First-principles data

PBEsol run on bare (0001)-oriented Ru, band of the antisymmetric Ru-O stretch of O bonded to C and three Ru (mixed with the skeletal bend at Ru bonded to O and 9 Ru; 2 modes per cell) at the reacting site before the step OMe* → O* + CH3* (earlier: OMe is adsorbed alone), simulation cell of 1.0 nm² (remark: not checked against measurements) finished: infrared intensity per cell for polarization perpendicular to the surface = 0.2 km/mol
ωB97M-V/SMD//B3LYP-D4 run on water attack on the SiN_x model cluster SiF3-NHSiH3 in the aqueous phase with rupture of the Si–N bond, neat H₂O, 6 added explicit H₂O, associative route other than the lowest-lying one located (remark: this method missed its lab check; rough, as a constrained structure stands in for a saddle; ωB97M-V's Si-N barriers are far below those from measured etch rates) finished: largest free energy barrier at 25 °C measured from the reactants or any preceding minimum = 26.7 kJ/mol